Formula, Symmetry, Case, Method, Result
MgTi4Rh5, P4/mmm, "(110)-oriented surface, 8.8-Å-thick slab", r²SCAN+SOC, E_vac − EF 4.33 eV
HfNiGe2, P4/nmm, "neutral Ge self-interstitial, 32-site supercell", N12, average DOS within approximately ±0.4 eV of the Fermi level 0.562 states/eV per atom
ZrNiGe, P4/nmm, "(001) surface, 12.8 Å film", rev-vdW-DF2, average DOS within approximately ±0.2 eV of the Fermi level 0.472 states/eV per atom
scheelite-type GdVO4, -, -, r²SCAN, largest on-site spin moment 6.943 Bohr magnetons
ordered Sn0.4Ge0.6, C2, -, GGA-PBEsol, average DOS within approximately ±0.4 eV of the Fermi level 0.064 states/eV per atom
AcCuTeO6, P312, -, GGA-PBEsol, C44 56.90 GPa; largest on-site spin moment 0.930 Bohr magnetons; Poisson's ratio (Hill) 0.330; polycrystalline longitudinal sound velocity 5.323 km s⁻¹; vt (polycrystal) 2.682 km s⁻¹; Debye temperature (elastic) 373.0 K
SrGaAlS4, P4/nbm, "(100) surface, 11.0 Å film", HSE, surface energy γ 0.23 J/m²
HfWZn4, F-43m, "neutral W-on-Hf antisite defect, 24-site supercell, all Δμ = 0 relative to the elemental phases", PET-OMat-S (machine-learned potential), E_f 1.09 eV